| crystal | case | functional | remark | result |
|---|---|---|---|---|
| α-cristobalite SiO2(101) with 2.4 OSiMe3 and 2.4 OH per nm² | C atom (in a molecule with no bond to the surface; bonded to H and 2 C; one of 5 alike) of intact adsorbed aniline, coverage 0.61 per nm² | r2SCAN ΔSCF on r2SCAN+rVV10 geometries | not checked against measurements; one of several forms of this termination | core-level C 1s binding-energy shift (relative to C bonded to H and 2 C in gaseous aniline, 1.39 and 1.40 Å from its heavy neighbours) -0.76 eV; initial-state part of the C 1s shift (relative to C bonded to H and 2 C in gaseous aniline, 1.39 and 1.40 Å from its heavy neighbours) 0.04 eV; final-state (screening) part of the C 1s shift (relative to C bonded to H and 2 C in gaseous aniline, 1.39 and 1.40 Å from its heavy neighbours) -0.80 eV |
| Ru(0001) surface with a 1/4 ML p(2×2) oxygen adlayer in hcp hollow sites | C atom (bonded to 3 H and C) of intact adsorbed BuOH, coverage 0.99 per nm² | PBEsol ΔSCF on r2SCAN+rVV10 geometries | not checked against measurements; the hole is probably overscreened in this small cell | core-level C 1s binding-energy shift (relative to C bonded to 3 H and C in gaseous BuOH, after adding the adsorbate-free surface's work function) -0.78 eV |